LiLa2TaO6 (P21/c), (010) surface, 8.6 Å film / vdW-DF-cx / valence band maximum below the vacuum level: 5.40 eV